formula & space group & method & electronic permittivity by r2SCAN \\
\hline
SrS₂ & I4/mcm & DFT (r2SCAN) & 4.94 \\